Computed values

near-interface indium vacancy in a-HfO₂/a-In₂O₃, in the amorphous In₂O₃, 3.0 Å away from interface 1 / TASK (remark: one site in one model; one charge is only metastable; the glass itself may hold the carrier; includes a wider rearrangement of the stack; the same calculation in HSE06 missed its lab check) / (+3/+1) charge transition level above the VBM of amorphous In₂O₃ -0.10 eV / (-1/-2) charge transition level above the VBM of amorphous In₂O₃ 2.04 eV